Computed values

| Formula | Symmetry | Case | Functional | Calculated VBM–CBM gap [eV] |
|---|---|---|---|---|
| Ba2CdP2 | Cmc21 | (100) surface, 8.9 Å film | optPBE-vdW | 0.56 |
| (112̄0) rhombohedral ScO surface | R3̄m, rhombohedral | 13.1 Å film | r2SCAN+D3(BJ) | 0.00 |